clean rutile SnO2(110) surface, etch step *OH + *OH → *O + H2O(g) (H2O forming from OH and a neighbouring OH; once the site has reacted with 2 HCl), lateral cell size: 1.29 nm² | HSE06-D3(BJ)//r2SCAN+rVV10 (remark: not checked against measurements; sensitive to the slab's thickness; the initial surface may have a lower form) | energy change on reaction to the separated products: 3.53 eV | energy of reaction to the adsorbed products, before desorption: 1.66 eV
Ag at the coincidence interface of Ru(0001) with O-terminated α-quartz SiO2(0001), one solute atom per 0.82 nm², matched at 13:4 surface cells, rotated by 13.9°, SiO2 strained by -0.9% and -0.9% | RPBE (remark: the same calculation in r2SCAN missed its lab check; an idealized interface, with no sites tried inside the SiO2; the fracture surfaces are metastable; the bare oxygen-rich face may have a lower form) | Rice-Wang strengthening energy per solute atom (positive = strengthening, negative = embrittling), solute remaining on the Ru surface: -0.57 eV
WO3 glass, reaction W-O + HCl → W-Cl + H-O of one molecule with one W-O bond, at one 1.7 Å bond picked for a low transition state, with the attacked W bonded to 4 O, and the leaving O to 1 W | r2SCAN+rVV10 (remark: a learned potential made the glass; its cells are open ones, with large voids; the molecule splits at another bond first; the attacked bond doesn't fully break) | calculated zone-center band gap of the reacted supercell: 2.65 eV
Si(100)(2×1) with 0.5 ML OH and 0.5 ML H paired on each dimer, with OH confined to one side of the row, N atom (in a molecule with no bond to the surface; bonded to H, N and C) of intact adsorbed benzotriazole, surface coverage 0.85 nm⁻² | r2SCAN ΔSCF on r2SCAN+rVV10 geometries (remark: its lab check passed, but had no case like this; the surface is metastable, as it has a lower form; less sure, as electrons probably drifted into a level that the hole pulls down) | E_B(N 1s) (adsorbate-free surface E_vac = 0, calibrated to one experimental line): 406.41 eV
4H-SiC [No. 186], defect pair of Si-site vanadium and the H interstitial, 4H polytype, charge -1, spin 1/2, on the hexagonal site of Si, about Cs symmetry, nucleus: Si with 4 C at 1.84 to 1.89 Å, 3.13 Å from the atom with the most spin, mean of 2 alike | DD-PBE0 on HSE06 geometries (remark: a mean over unlike nuclei or directions) | spin density integrated over the atom's Voronoi cell: 0.007 electrons
HfZrO4 [No. 7], Ti_Hf, spin magnetic moments of 2 and 1 μB in charge states +2 and +1, respectively | DD-r2SCAN (remark: the same atoms are lower as another defect; from an extrapolated curve; such values missed their lab check) | Franck–Condon shift d_FC in charge state +2, from the geometry of charge state +1: 1.27 eV | Huang-Rhys parameter for charge state +2, from the relaxed geometry of charge state +1: 34
IrAl [No. 221], unsupported nanowire of diameter 2 nm with its axis along [111], made, 122-atom Al61Ir61 repeat unit, axial transport at 300 K | PBEsol on rescaled r2SCAN geometries (remark: not checked against measurements) | ballistic conductance: 9.43 G₀ | area-normalized ballistic conductance: 0.232 ×10¹⁵ S/m² | bulk-normalized ballistic conductance per area: 0.714 | ratio of electrical conductivity to that of the bulk for a common constant relaxation time: 0.294
amorphous Si2N2O terminated with 1.7 NH2, 3.4 OH and 3.4 NH groups per nm², etch step (*N)(*O)2Si(NH2) + HF(g) + HF(g) → (*O)2SiF(NH2) + *NH + HF(g) (HF breaking the Si-N back bond, with a second HF as the proton's relay), Si site with initial bond lengths Si-O 1.63, 1.64 Å and Si-N 1.71, 1.72 Å, breaking the 1.72 Å bond, 1.18 nm² cell | r2SCAN+rVV10 (remark: its edge-sharing tetrahedra may be unusually reactive; one patch of a glass that a learned potential made; one site of one small amorphous model; the surface is metastable, as it has a lower form) | ZPVE term in ΔE_r (sep. reactants → sep. products): 0.15 eV
monoclinic ZrO2, La_Zr–N_O, charge +3, spin 1/2, on the O site with 3 Zr at a mean 2.09 Å, about C1 symmetry, nucleus: Zr with 7 O at 2.04 to 2.44 Å, 3.41 Å from the atom with the most spin | DD-PBE0 on HSE06 geometries (remark: the isotropic part lacks core polarization) | axial hyperfine parameter b of ⁹¹Zr (defined by A∥ = a + 2b): -1.64 MHz
layered perovskite Sr5Ti4O13 (Ruddlesden-Popper) with 1 La and 1 Na in place of Sr for every 2 formula units, lowest-energy ordering found, relaxed to zero stress, SG P1, in-plane axes of the ideal Ruddlesden-Popper cell labeled a ≤ b | PBEsol on r2SCAN+rVV10 geometries (remark: this method missed its lab check) | ε_∞ along a: 5.76 | electronic dielectric constant ε_∞ along b: 5.76 | clamped-ion dielectric constant in the c direction: 5.32
α-AlF3(01-12) with one extra AlF3 formula unit, ligand transfer F* + SnCl4 → Cl* + SnFCl3, which hands Cl to the added Al atom (originally bonded to 5 F), in-plane supercell area: 1.92 nm2 | transition-state theory on HSE06-D3(BJ)//r2SCAN+rVV10 (remark: r2SCAN+rVV10 missed its lab check on barriers; a lower path may exist; the products lie above the transition state) | log10 of the rate per empty site in s⁻¹ for gas-phase reactant at 1 Torr crossing the barrier at 250 °C: -4.6 | log10 of the rate per empty site in s⁻¹ for gas-phase reactant at 1 Torr crossing the barrier at 350 °C: -3.6 | log10(k/s⁻¹) from the adsorbed state at 150 °C: -8.5 | log10(k/s⁻¹) from the adsorbed state at 250 °C: -4.3 | log10(k/s⁻¹) from the adsorbed state at 350 °C: -1.4
amorphous oxide with a metal composition of In:Ga:Zn = 1:2:1, O atom (bonded to 3 Ga at 1.84 to 1.91 Å), pristine, quenched model 5 | r2SCAN with semicore states (remark: such values missed their lab check; a learned potential made the glass) | nuclear quadrupole coupling constant C_Q of ¹⁷O: 4.31 MHz
interstitial C close to the interfaces between SiO2 and both polar basal faces of 4H-SiC (model 3), 1.5 Å into the 4H-SiC from interface 1, the Si face, (0001), of 4H-SiC against SiO2, bonded to 2 C + 1 Si at charge +2, bonded to 1 C + 3 Si at charge -2 | TASK (remark: one site in one model; the defect moves or rebonds away from this site; its depth differs with its charge; the same calculation in HSE06 missed its lab check) | thermodynamic transition level ε(+1/0) relative to the 4H-SiC valence band maximum: 1.18 eV
alpha-Al2O3, F_O–Hf_Al, defect charge -1, electron spin 1/2, point symmetry ~C1 | r2SCAN on HSE06 geometries | net spin magnetization summed over all Al sites: 0.21 electrons | net spin magnetization summed over all F sites: 0.07 electrons | net spin magnetization summed over all Hf sites: 0.50 electrons | net spin magnetization summed over all O sites: 0.23 electrons
HF attack on a Zr(OH)3-OZr(OH)3 cluster representing ZrO2 with Zr–O bond rupture in aqueous medium, 2 additional explicit water molecules, 1 M etchant, pathway in which the metal first binds the incoming group | ωB97M-V/SMD//B3LYP-D4 (remark: this method missed its lab check; includes the metal's uptake of water; the metal may hold too few waters; forms with a further bridge, which can be much lower, were left out) | free energy of the pre-reaction complex with respect to the isolated reactants at 25 °C: -43.2 kJ/mol | Gibbs free energy of the first transition state (Zr-F bond formation) relative to the separated reactants at 25 °C: -29.1 kJ/mol | ΔG of the first intermediate (bond unbroken, new non-aqua ligand on the metal) vs. separated reactants at 25 °C: -101.3 kJ/mol | relative Gibbs energy of TS2 (hydrogen transfer, 25 °C, separated reactants as zero): -45.3 kJ/mol | Gibbs free energy of the second intermediate (bond intact, new non-water ligand on the metal) relative to the separated reactants at 25 °C: -105.7 kJ/mol | relative Gibbs energy of TS3 (Zr-O scission, 25 °C, separated reactants = 0): -54.0 kJ/mol
cubic GaAs, Mg_Ga–N_As, charge -1, C3v symmetry, local vibrational mode: the 3rd highest of 3 | r2SCAN meta-GGA | proportion of the vibrational mode's kinetic energy carried by an As neighbour 2.62 Å away from the Mg of the defect (2nd greatest share of 3 such neighbours): 0.04 | mode kinetic energy fraction on As at 2.62 Å from the defect Mg atom (3rd highest value among 3 such neighbors): 0.04 | angle of the mode eigenvector to a ⟨111⟩ axis at the defect's magnesium atom: 1 °
amorphous InGaO_x (In/Ga = 1/2), In atom (bonded to 6 O; 3.59 Å from the defect) at an O vacancy holding one H (charge +1; as H on metal; the missing O was bonded to 2 In and 1 Ga; nearest metals Ga at 1.9 Å, In at 2.7 Å, Ga at 3.0 Å, Ga at 3.2 Å and In at 3.2 Å) | r2SCAN meta-GGA (remark: not checked against measurements; a learned potential made the glass; without the cell's charged background, about 0.2 eV higher per unit of positive charge; with the core hole its sign may differ) | ΔE_B(In 1s, initial state) with respect to the pristine-film In average: -0.55 eV | change in the atom's initial-state In 1s binding energy on introducing the defect: -0.06 eV
monoclinic HfO2 [No. 14], Ca_Hf–N_O, charge -2, spin 1/2, on the O site with 4 Hf at a mean 2.20 Å, about C1 symmetry, nucleus: Ca with 6 O at 2.18 to 2.36 Å and 1 N at 2.48 Å, part of the defect, 2.48 Å from the atom with the most spin | HSE06 hybrid DFT (remark: the isotropic part lacks core polarization) | smallest principal ⁴³Ca hyperfine interaction constant by absolute value: -4.89 MHz | principal ⁴³Ca hyperfine coupling of middle magnitude: -4.93 MHz | principal ⁴³Ca hyperfine coupling largest in magnitude: -12.9 MHz
otherwise clean AlN(10-10), reaction In(CH3)2* + H* → InCH3* + CH4(g) (elimination from an adsorbed fragment; the group's CH3 leaves with the other site's H) at two bonded surface atoms (Al-H and N-In(CH3)2), 1.23 nm² cell | RPBE//r2SCAN+rVV10 (remark: not checked against measurements; a higher saddle may lie on the way; the forward barrier counts from a state in which a bond has already changed; the saddle covers only a later part of the step; the surface rearranged as it relaxed) | activation barrier from the start of the path: 1.50 eV
calcium and tungsten co-doped ZrO2, antipolar orthorhombic phase (Pbca), at 6.25% and 6.25% of cation sites, respectively, 0 GPa, Zr28Ca2W2O64 quasirandom supercell, single configuration | r2SCAN meta-GGA (remark: not checked against measurements) | shortest axis of the pseudocubic unit cell: 5.052 Å | middle pseudocubic lattice parameter: 5.107 Å | pseudocubic long-axis length: 5.265 Å
MgF2 (110), ligand transfer F* + BCl3 → Cl* + BFCl2, which hands Cl to a top Mg atom (originally bonded to 5 F; already with 1 Cl in place of as many F), in-plane supercell area: 1.58 nm2 | transition-state theory on rev-vdW-DF2//r2SCAN+rVV10 (remark: r2SCAN+rVV10 missed its lab check on barriers; a lower path may exist; the products lie above the transition state) | log10 of the rate per empty site in s⁻¹ for gas-phase reactant at 1 Torr crossing the barrier at 150 °C: -2.0 | log10 of the rate per empty site in s⁻¹ for gas-phase reactant at 1 Torr crossing the barrier at 250 °C: -1.4 | log10 of the rate per empty site in s⁻¹ for gas-phase reactant at 1 Torr crossing the barrier at 350 °C: -0.9 | log10(k/s⁻¹) from the adsorbed state at 150 °C: 1.6 | log10(k/s⁻¹) from the adsorbed state at 250 °C: 3.8 | log10(k/s⁻¹) from the adsorbed state at 350 °C: 5.3
(0001)-oriented wurtzite Al0.67Sc0.33N between shorted (110)-oriented molybdenum electrodes, 8 cation planes thick, ordered alloy with zigzag chains of the rarer cation, bcc Mo strained to fit the film, abrupt single-domain model, with 1/3 N removed and 1/3 O added for each outermost cation at its top interface, polarized toward the top interface | PBEsol on r2SCAN+rVV10 geometries (remark: not checked against measurements) | top-contact Schottky barrier for electrons minus that of the stoichiometric contact: -0.52 eV
the reaction CHCHCHCHCH* + O* → CHCHCHCHC* + OH* on Pt(111) | r2SCAN+rVV10//rev-vdW-DF2 (remark: the same calculation in rev-vdW-DF2 missed its lab check) | activation barrier with respect to the separately adsorbed reactants: 1.41 eV
reaction N2H4* → 2 NH2* on Mo(321) precovered with 1.2 PhEt per nm², 1.67 nm² cell, PhEt: ethylbenzene | rev-vdW-DF2 (remark: this method missed its lab check on clean surfaces' barriers) | reaction barrier measured from the adsorbed reactant: 0.15 eV | activation barrier for the back reaction starting from separately adsorbed products: 3.70 eV
RhAl [No. 221], Ga_Rh | r2SCAN meta-GGA | partial charge on gallium from Bader analysis: -0.76 e | magnetic moment on the Ga atom: 0 Bohr magnetons | trace of the relaxation volume tensor: 4.5 Å3 | nearest Ga–Al separation: 2.63 Å | nearest Ga–Rh separation: 2.97 Å
amorphous GaZnO_x (Ga/Zn = 5/1), O atom (bonded to 2 Ga and 1 Zn; 3.70 Å from the defect) at an O vacancy holding two H (charge +2; as one H on metal and a hydroxyl; the missing O was bonded to 3 Ga; nearest metals Ga at 1.6 Å, Ga at 2.6 Å, Ga at 3.0 Å, Ga at 3.3 Å and Ga at 3.3 Å) | LAK on r2SCAN geometries (remark: such values missed their lab check; a learned potential made the glass) | nuclear quadrupole coupling constant C_Q of ¹⁷O: 4.73 MHz
Si4O5N2 glass, reaction Si-O + H2 → Si-H + H-O of one molecule with one Si-O bond, one typical bond, r = 1.62 Å, θ(Si–O–Si) = 124°, nearest neighbors of attacked Si: 3 O and 1 N, of leaving O: 2 Si | rev-vdW-DF2 on r2SCAN+rVV10 geometries (remark: barely checked against measurements; a learned potential made the glass; probably about 0.2 eV too low, to judge by coupled cluster on molecules; the attacked bond doesn't fully break) | transition-state energy relative to the gas-phase molecule and pristine glass: 2.46 eV | ΔE‡ relative to the molecule's lowest minimum beside the bond: 2.51 eV
the gas-phase oxidative addition MoI4 + CH4 → MoH(CH3)I4 | transition-state theory with Eckart tunneling on ωB97M-V//ωB97X-D3(BJ) (remark: this method missed its lab check on rates; needs a change of spin, so may be far slower; may be far slower at low pressure; a path in another spin may be far faster) | decadic logarithm of the fraction of reactive collisions for the singlet pathway in the infinite-pressure limit at 100 °C: -34.6 | decadic logarithm of the fraction of reactive collisions for the singlet pathway in the infinite-pressure limit at 200 °C: -28.1 | decadic logarithm of the fraction of reactive collisions for the singlet pathway in the infinite-pressure limit at 300 °C: -23.7 | decadic logarithm of the fraction of reactive collisions for the singlet pathway in the infinite-pressure limit at 400 °C: -20.7
bare diamond(100), with symmetric dimers (2×1), etch step O3(g) → O (on 1 C) + O2 (on 1 C) (O3 breaking its O-O bond), in-plane supercell area: 1.01 nm2 | r2SCAN+rVV10 (remark: not checked against measurements; no saddle was found; r2SCAN+rVV10's magnetism here may be an artefact) | activation energy from the initial state: 0.00 eV
amorphous In-Ga-Zn oxide (In:Ga:Zn = 1:1:4), Zn atom (neighbours O at 1.92, 1.94, 2.01 and 2.05 Å; nearest metal Zn at 2.90 Å), defect-free, quenched sample 5 | r2SCAN meta-GGA (remark: not checked against measurements; a learned potential made the glass) | ΔE_B(Zn 1s, initial state) with respect to the pristine-film Zn average: -0.13 eV
homogeneous gas reaction in which Ti(CH3)Cl3 and SiH2I2 swap ligands to yield Ti(CH3)Cl2I and SiH2ClI | CCSD(T)//ωB97X-D3(BJ) (remark: not checked against measurements; its basis overbinds saddles with such heavy atoms, so the barrier is probably too low) | enthalpic barrier at 298 K from infinitely separated reactants along the singlet reaction path: 90.0 kJ/mol
Ru(tmm)(CO)3 adsorbed on Al-terminated RuAl(100) precovered with 5.0 C2H5 per nm², 1.61 nm² cell, tmm: trimethylenemethane | optB88-vdW//rev-vdW-DF2 (remark: the same calculation in rev-vdW-DF2 missed its lab check on clean surfaces) | chemisorption or physisorption energy (negative if bound): -0.53 eV